1. Te2 V1, nanosheet: PBE mean nearest-neighbour distance 2.708 Å, vertical distance between the top and bottom atoms 3.466 Å, a 3.603 Å, ⟨dNN⟩ (Te site, 3-fold coordination) 2.708 Å
2. Fe2 Pd1 (No. 71): PBEsol (remark: doubtful) mean nearest-neighbour distance 2.492 Å, a 2.783 Å, unit cell dimension b 3.061 Å, unit cell dimension c 8.924 Å
3. δ-GaSe (P63mc), +4.5% biaxial strain in the (0001) plane, other dimensions held: PBE+D3(BJ) mean nearest-neighbour distance 2.502 Å, shortest bond length from Ga to its first coordination sphere 2.469 Å, d_max from Ga to its first coordination shell 2.535 Å
4. B2 Co3 Sc1 (No. 191), fixed ErCo3B2 cell: PBEsol mean nearest-neighbour distance 2.185 Å, ⟨dNN⟩ (Sc site, 20-fold coordination) 2.879 Å